First-principles data

At the r²SCAN level, Sb-121 Mossbauer data on Ni2 Sb2 Y1 (P4/nmm, no. 129) shows an average isomer shift relative to InSb of 1.39 mm/s.
At the r²SCAN level, Pt9 Sb2 Sn1 (P2/m, no. 10) shows an unscreened Drude plasma energy of 2.67 eV, a minimum principal-axis bare plasma energy ħω_p,min of 1.94 eV, a lowest plasmon energy ħω_pl of 22.06 eV, a total solar absorptance of an opaque surface of 44 %, a daylight transmittance of a 10 nm film of 11 % and a hyperbolic bandwidth of 0.00 eV.